Compound, Case, Functional, Work function [eV]
NiV2Se4, "(010) film, about 8 Å thick, with Te for the outermost Se", PBEsol, 4.84